First-principles data

r²SCAN+rVV10 predicts that a half-Heusler ZrCoBi(100)/antiferroelectric lead zirconate (001) junction has a work of separation per unit area of 1.85 J/m^2, a shortest nearest-neighbor distance across the interface of 1.87 Å and an interface dipole of 0.47 eV.
r²SCAN+rVV10 predicts that Fm-3m KF(100) on Cm AlGa3N4(010) [wurtzite (11-20)] has a work of separation per unit area of 1.05 J/m^2, a shortest nearest-neighbor distance across the interface of 1.82 Å and an interface dipole of -3.44 eV.
r²SCAN+rVV10 predicts that a hexagonal beryllium(10-11)/C-type lutetium oxide (110) junction has a shortest nearest-neighbor distance across the interface of 1.54 Å and an interface dipole of 3.01 eV.
r²SCAN+rVV10 with HSE06 band edges predicts that fcc copper(100) on top of orthorhombic palladium diselenide (001) (remark: this method failed a lab check: a barrier's change between two metals on one substrate) has an EF − Ev at the interface of 0.34 eV.